- NbMnGaC (P-6m2, no. 187): WC calculated band gap Eg 0.00 eV
- La3Ru2Ge3 (C2/m), +2% biaxial strain in the (010) plane: r²SCAN calculated band gap Eg 0.00 eV